First-principles data

compound & symmetry & system & measured & method & remark & result \\
\hline
zincblende indium monobismuthide & - & - & - & DFT-LDA & doubtful & DOS within ~0.2 eV of EF 0.140 states/eV per atom \\
rhombohedral Hf2CN & R-3m & biaxial ε∥ = +0.5%, (0001) plane & - & LAK & - & DOS within ~0.2 eV of EF 0.203 states/eV per atom; avg. Fermi velocity vF 9.726 10⁵ m/s \\
In3AsSb2 & P3m1 & - & - & GGA-PBEsol & doubtful & DOS within ~0.2 eV of EF 0.041 states/eV per atom \\
hexagonal ordered Si0.5Ge0.5 & P63/mmc & - & - & PW91 & - & DOS within ~0.2 eV of EF 0.374 states/eV per atom; energy difference ΔE with respect to the P3m1 phase 344.3 meV/atom \\
monoclinic ordered Ga2Se1.5Te1.5 & P2/m & constrained to the Al4Se3Te3 lattice & - & PBE+D3(BJ) & - & DOS within ~0.2 eV of EF 0.334 states/eV per atom \\
hexagonal Ta2MoN3 & P-6 & - & - & PW91 & - & DOS within ~0.2 eV of EF 0.441 states/eV per atom \\
tetragonal Ag2Cu2Al3 & I4mm & +1% biaxial strain in (001), no Poisson relaxation & - & GGA-PBEsol & - & DOS within ~0.2 eV of EF 0.235 states/eV per atom; E_strain 1.936 meV/atom; mean in-plane stress σ∥ (positive = tensile) 2.227 GPa \\
Pt2GeSi & P21/m & +3% biaxial strain in the (010) plane & - & PBEsol+SOC & - & DOS within ~0.2 eV of EF 0.287 states/eV per atom \\
monoclinic HfZr2MoC2N2 & Cm & biaxial ε∥ = +1.5%, (001) plane & - & revTPSS & - & DOS within ~0.2 eV of EF 0.493 states/eV per atom \\
TaVS5 & I4mm & at 2 GPa & - & GGA-PBEsol & - & DOS within ~0.2 eV of EF 0.546 states/eV per atom \\
TaMoTe4 & P-6m2 & +2.4% biaxial strain in the (0001) plane, other dimensions held & - & GGA-PBE & - & DOS within ~0.2 eV of EF 0.522 states/eV per atom \\
alpha-titanium & - & - & - & SCAN & - & DOS within ~0.2 eV of EF 0.921 states/eV per atom; avg. Fermi velocity vF 3.133 10⁵ m/s; energy difference ΔE with respect to the P6/mmm phase 14.49 meV/atom \\
Ni3Ag3Sn2 & Pmm2 & - & - & GGA-PBE & - & DOS within ~0.2 eV of EF 0.619 states/eV per atom \\
Hf4Ru2BN & P-3m1 & - & - & GGA-PBE & - & DOS within ~0.2 eV of EF 0.727 states/eV per atom \\
trigonal HfNb2N3 & P-3m1 & under an applied pressure of 5 GPa & - & r²SCAN & - & DOS within ~0.2 eV of EF 0.405 states/eV per atom \\
Na & Im-3m & - & shear modulus 2.53 GPa (bcc, 298 K), Young's modulus 6.79 GPa (bcc), C11 7 GPa (single crystal, 300 K), C12 6.1 GPa (bcc, single crystal, 298 K) & GGA-PBE & - & DOS within ~0.2 eV of EF 0.457 states/eV per atom; avg. Fermi velocity vF 10.87 10⁵ m/s; modulus of rigidity (Hill average) 2.73 GPa; VRH-averaged elastic modulus E 7.32 GPa; elastic modulus C11 8.60 GPa; elastic modulus C12 7.26 GPa \\